DFT results

When Ga2SnSi2Te3 [R3m] is calculated with r2SCAN+rVV10, the formation energy is -0.23 eV/atom.
We ran r2SCAN meta-GGA on Eu2Pd2Cd [Immm] and found that its formation energy is -0.67 eV/atom.
When Ba6V2W2O17 [R-3m] is calculated with r2SCAN meta-GGA, the formation energy is -3.04 eV/atom.
We ran r2SCAN meta-GGA on the terbium palladium germanide TbPd3Ge4 [C2/m] and found that its formation energy is -0.52 eV/atom.
When double perovskite Rb2NaInF6 is calculated with PBE0, the formation energy is -2.87 eV/atom.
We ran r2SCAN meta-GGA on Te2SO7 [Pmn21] and found that its formation energy is -1.20 eV/atom.
When the bismuth iron oxide BiFeO3 [R-3] is calculated with r2SCAN+U, the formation energy is -1.47 eV/atom.
We ran r2SCAN+rVV10 on the cesium copper telluride CsCu3Te2 [P-3m1] and found that its formation energy is -0.28 eV/atom.